hexagonal NiAlSi (P-62m); DFT-r2SCAN; εd of occupied Ni states -2.86 eV
cubic NiP2 (Pa-3); DFT-r2SCAN; εd of occupied Ni states -3.18 eV